Computed values

formula	symmetry	method	result
lunar caustic	P2_12_12	HSE06	computed E_g^dir 3.86 eV; computed E_g (with SOC) 3.84 eV
Cs2Rb3IrO6	C2/m	r²SCAN	E_form -1.27 eV per atom
La4Bi3N2	C2/m	r2SCAN+rVV10	N(E_F) including spin-orbit coupling 0.39 per eV per atom
MoNi12Zn3	P4/mmm	r²SCAN	Ni–Zn nearest-neighbor distance 2.48 Å; NN Ni–Ni separation 2.50 Å; Mo–Ni nearest-neighbor distance 2.51 Å